When a bilayer of HfSSe (Se-Hf-S from the bottom) on GaSe sliding from AbbA BcA to AbbA CaB stacking (site letters run upward, cations lowercase and anions uppercase, layers constrained to equal in-plane lattice constants) is calculated with HSE06-D3(BJ) on r2SCAN+rVV10 geometries (remark: not checked against measurements), the change in the electrostatic potential rise from the vacuum below to the vacuum above is 71.3 mV and the switchable P_2D (half the absolute change in vertical dipole per area) is 0.316 pC/m.
We ran r2SCAN with HSE06 band edges on manganese in an interstitial position in monoclinic B4C [Cm, No. 8] (remark: a lower state may be missing; less sure for a partly filled d or f shell; the host's gap may be too narrow) and found that its (-/2-) thermodynamic transition level above the valence band edge is 3.36 eV and its (-/2-) thermodynamic transition level below the conduction band edge is 0.44 eV.
When an isolated 1.06 nm thick (100) slab of cubic TiN [Fm-3m, No. 225] (5-atomic-layer slab, ordered F adsorption on the top side at a coverage of 5.6 × 10¹⁴ atoms/cm², conduction along [011] at 300 K) is calculated with DFT (r2SCAN) (remark: not checked against measurements), the ballistic electrical conductance per unit transverse length is 15.4 G₀/nm, the ballistic conductance per unit area is 1.12 ×10¹⁵ S/m², the ballistic conductance per unit area normalised by its bulk value is 0.895, the electrical conductivity normalized to the bulk value for the same constant relaxation time is 0.785 and the G_bal/G_bal,clean along the same crystal direction is 0.879.
When the reaction Al(N(CH3)2)3* → Al(N(CH3)2)2* + N(CH3)2* on Al-terminated θ-CuAl2(001) precovered with 1.1 iPr-amd per nm² (1.83 nm² cell, iPr-amd: N,N'-diisopropylacetamidinate) is calculated with rev-vdW-DF2, the Al–N distance in the transition state, breaking bond is 3.19 Å, the ν_imag of the transition state (magnitude, slab frozen) is 154 cm⁻¹, the q_ads(TS), net Bader charge is -1.43 e and the ZPE difference between transition state and initial state is -0.06 eV.
When the Si-O bond-breaking step in the wet etch of Si(CH3)2(OH)-OSiH3 (cluster model of an organosilicate low-k dielectric) by aqueous HF2⁻ with NH4⁺ (microsolvated by 3 additional H2O, c(preassociated etchant) = 1 mol/L, associative path) is calculated with B3LYP-D4/C-PCM (remark: this method missed its lab check), the Gibbs energy change at 25 °C on going from the structure at the foot of the ωB97M-V barrier to the one at its top is 80.5 kJ/mol.
When HF adsorbed on Al/Cu-terminated η2-CuAl(001) (axes b < c < a) is calculated with optB88-vdW//rev-vdW-DF2 (remark: the same calculation in rev-vdW-DF2 missed its lab check on binding energies), the Gibbs free energy change on adsorption (harmonic) at 200 °C and 10 Pa is 0.60 eV, the Gibbs free energy change on adsorption (harmonic) at 300 °C and 10 Pa is 0.81 eV and the Gibbs free energy change on adsorption (harmonic) at 400 °C and 10 Pa is 1.02 eV.
We ran ωB97X-D3(BJ) on gaseous ScH(NMe2)2⁺ (doublet, cation of: bis(dimethylamido)hydridoscandium) and found that its minimum Hirshfeld fragment spin population ρs among the NMe₂ ligands is 0.00 and its highest net Hirshfeld spin carried by any one N(CH3)2 ligand is 0.95.
When an ordered monolayer of the carboxylic acid C7H5F9O2 (R-COOH → RCOO* + H*, R = 1H,1H,2H,2H-perfluorohexyl, H* on a surface anion) on Al2O3(0001) (α phase, clean surface) is calculated with optB88-vdW on rev-vdW-DF2 geometries (remark: not checked against measurements; a small difference, which magnifies errors; at one density or more, includes a rearrangement of the surface), the energy change per molecule added on taking the packing density from 2.56 to 3.41 per nm² (negative if energy is released) is -3.4 eV.
When the reactant complex of the gas-phase protolysis Nb(CH3O)F4 + CH3OH → Nb(CH3O)2F3 + HF (singlet) is calculated with ωB97X-D3(BJ), the r(Nb–F) of the scissile bond is 1.90 Å, the bond order (Mayer) of the Nb–F bond broken on going from reactants to products is 0.84, the r(H–O) of the scissile bond is 0.97 Å, the bond order (Mayer) of the H–O bond broken on going from reactants to products is 0.93, the r(Nb–O) for the bond made in the reaction is 2.28 Å and the niobium-oxygen bond order from Mayer analysis for the bond that the reaction forms is 0.32.
When a substitutional selenium impurity at the oxygen site in rutile SnO2 (charge q = 0, with off-site relaxation of Se) is calculated with hybrid DFT (HSE06), the Se self-force constant along the softest principal axis is 7.2 eV/Å², the intermediate principal value of the onsite force-constant tensor Φii of the selenium atom is 17.8 eV/Å² and the on-site IFC of Se (stiffest axis) is 33.1 eV/Å².
We ran harmonic transition-state theory on RPBE//rev-vdW-DF2 on the elementary step H2O* → OH* + H* on the Si termination of tetragonal WSi2(112) at 14.5 nm⁻² O precoverage (periodic surface cell of 1.24 square nanometres) (remark: the surface itself rearranges; the layer rearranges into a higher form than its reference, and a lower one may exist; the layer has a lower arrangement that the search missed; may include a further rebuilding of the surface; only an estimate, as no saddle converged) and found that its log10 of the rate constant of the forward reaction in s⁻¹ at 200 °C is 0.4, its log10 of the rate constant of the forward reaction in s⁻¹ at 300 °C is 2.7 and its log10 of the rate constant of the forward reaction in s⁻¹ at 400 °C is 4.3.
We ran r2SCAN+rVV10 on ZrO2 (polar orthorhombic, No. 29) doped with Zn and Mo on 3.12% and 3.12% of the cation sites respectively (unstressed, a single quasi-random Zr30ZnMoO64 supercell, uniform P reversal in which polar and spacer layers trade places) (remark: the band's highest image may be no saddle; another path to the same state is lower) and found that its volume per cation site (TS) is 36.83 Å3 and its calculated bandgap (at the transition state) is 2.53 eV.
When Li on Ba's site in rhombohedral BaTiO3 [R3m] is calculated with DD-RSH-CAM, the nearest-neighbour Li–O distance, charge state +3 is 1.95 Å, the off-centre displacement of the Li atom at charge +3 is 0.64 Å, the nearest-neighbour Li–O distance, charge state +1 is 1.99 Å, the off-centre displacement of the Li atom at charge +1 is 0.91 Å, the nearest-neighbour Li–O distance, charge state -1 is 2.01 Å and the off-centre displacement of the Li atom at charge -1 is 0.96 Å.
When gaseous Si(OMe)3(StBu) (name: (tert-butanethiolato)trimethoxysilane) is calculated with binary-encounter-Bethe (BEB) theory on G0W0 levels//ωB97X-D3(BJ) (remark: this method missed its lab check), the total electron ionization (EI) cross-section maximum is 32.8 Å².
When a hexagonal wurtzite Al0.67Sc0.33N(0001) slab between the Ti-terminated (111) surfaces of two TiN electrodes shorted together (8 cation planes thick, ordered alloy with zigzag chains of the rarer cation, rock-salt TiN strained to fit the film, abrupt single-domain model, with 1/3 N removed and 1/3 O added for each outermost cation at its top interface, polarized toward the top interface, at the interface that the polarization points toward) is calculated with r2SCAN+rVV10 (remark: not checked against measurements; the electrode is strained by up to 5.6%), the film–electrode spacing, measured from the outermost cations to the first electrode plane is 2.58 Å, the vertical buckling in the electrode's terminating layer at the interface is 0.13 Å, the Bader charge per unit area of the electrode half nearer the interface is 0.41 e/nm², the average net Bader charge of the outermost N in the film is -2.28 e, the average net Bader charge of the outermost O in the film is -1.63 e and the Δz_max of the film's N beyond its outermost cations is -0.66 Å.
We ran DFT (r2SCAN) on fluorine in an interstitial position in zinc-blende AlP (in the q = -1 charge state) and found that its F–Al distance to the 2 nearest Al neighbors is 2.01 Å, its 3rd to 4th shortest F–Al interatomic distance is 2.42 Å, its shortest F–P interatomic distance is 2.74 Å, its F–P distance (2nd to 5th nearest P atoms) is 2.83 Å and its F–P distance (6th nearest P atom) is 2.95 Å.